Calculations on Hf2Zr3In (Pmc21) with r2SCAN meta-GGA yield a volume of 22.7 Å3/atom.